Calculated properties

formula; symmetry; case; functional; remark; result
rhombohedral LaAlO3; R-3c, #167; Al-site Mg, most stable configuration of each charge state; hybrid DFT (HSE06); "rough, as the host's stress is far from linear; not checked against measurements"; "pressure dependence of the (0/-1) level above EV, d(ET − EV)/dP -3 meV/GPa; rate of change with pressure of EC − ET for the (0/-1) level -6 meV/GPa"
low quartz (SiO2); -; interstitial K atom, most stable configuration of each charge state; DFT (r2SCAN); "a doubtful state; depends on the cell's size; not checked against measurements"; "pressure dependence of the (+1/-1) level above EV, d(ET − EV)/dP 75 meV/GPa; rate of change with pressure of EC − ET for the (+1/-1) level 18 meV/GPa"
monoclinic HfO2; -; oxygen divacancy (Vac_O–Vac_O), most stable configuration of each charge state; hybrid DFT (HSE06); "the pair may not be bound; an unsure charge correction; its two charges lie on unlike sites or axes; not checked against measurements"; "pressure dependence of the (+4/+3) level above EV, d(ET − EV)/dP -41 meV/GPa; rate of change with pressure of EC − ET for the (+4/+3) level 42 meV/GPa"
bixbyite In2O3; Ia-3, #206; oxygen divacancy (Vac_O–Vac_O), most stable configuration of each charge state; hybrid DFT (HSE06); "the pair may not be bound; an unsure charge correction; its two charges lie on unlike sites or axes; not checked against measurements"; "pressure dependence of the (+4/+2) level above EV, d(ET − EV)/dP -25 meV/GPa; rate of change with pressure of EC − ET for the (+4/+2) level 62 meV/GPa"